Computed values

In the lab, La2Ti2O7 (P21) shows an optical gap of 4.0 eV. Calculations on orthorhombic La2Ti2O7 in Cmc2_1 with r2SCAN+rVV10 yield a computed largest Eg near the Fermi energy of 3.245 eV and a computed ε(lowest unoccupied) − ε(highest occupied) of 3.245 eV.

Calculations on a Fe atom occupying a Ge lattice site (Fe(Ge)) in rutile GeO2 in P4_2/mnm (12.5% Fe) with DFT-PBE yield a net magnetic moment of the simulation cell (spin only) of 1.999 Bohr magnetons and a maximum atom-resolved spin moment of 1.595 Bohr magnetons.

With RPBE, we obtain for CoAg in P-6m2 (remark: without LO-TO splitting) an ω_max(Γ) of 209 cm-1.

Calculations on Bi2O2Se (101) in I4/mmm (3.7 Å film) with DFT-PBE yield an E_surf of 0.39 J/m².

Calculations on Mg3Zn2O5 (100) in C2/m (4.3 Å film) with MACE-MPA-0 (machine-learned potential) yield an E_surf of 2.21 J/m².

In experiments on In (I4/mmm), the mean surface energy is 0.674 J/m² (high temperature, near melting point). Calculations on bct In (100) (8.4 Å film) with rev-vdW-DF2 yield an E_surf of 0.48 J/m².

With DFT-PBEsol, we obtain for PdNiSi4 (11-20) in R-3m (5.9 Å film) a work function φ of 5.04 eV.

Experimentally, Si0.7Ge0.3 (alloy, amorphous) has an optical gap of 1.55 eV (film, hydrogenated (a-Si1-xGex:H), glow discharge). Calculations on As substituting for Si (site 2 of 4) in Ge3Si7 in Imm2 (14.3% As) with DFT-PBEsol (remark: doubtful: the k-points may have missed a band edge, or a crossing of bands) yield a computed largest Eg near the Fermi energy of 0.336 eV.

With PBE0, we obtain for YCuZnP2 in P3m1 a computed largest Eg near the Fermi energy of 1.118 eV and a computed ε(lowest unoccupied) − ε(highest occupied) of 1.118 eV.

With DFT-PBEsol, we obtain for a neutral N vacancy (V(N)) in ScCu2N2Cl in P-6m2 (24-atom cell) a N(E) within ~0.4 eV of EF of 0.533 states/eV per atom.

With PBE+D3(BJ), we obtain for B1 MgS (110) (11.0 Å film) an electron affinity χ of 3.69 eV.

Calculations on a S atom occupying a Cl lattice site (S(Cl)) in zinc-blende CuCl (1 in 16) with DFT-r2SCAN yield an energy of substitution of 0.20 eV.

Calculations on hexagonal InGaO3 with DFT (LDA) yield a formation enthalpy of -2.07 eV atom⁻¹.

Calculations on a (0001) film of Cu (about 8 Å thick, with Ru for the outermost Cu) with DFT-PBEsol yield a N(E) within ~0.2 eV of EF of 1.376 states/eV per atom.

Calculations on Sn2GeSi9 in P31m with DFT-PBEsol yield an average volume per atom of 22.3 A^3/atom.

With PBE+D3(BJ), we obtain for a sheet of Pt2Se3Te in P3m1 (1 layer) an average nearest-neighbor distance of 2.563 Å, a thickness between the outermost atoms of 7.692 Å and a unit cell dimension a of 3.814 Å.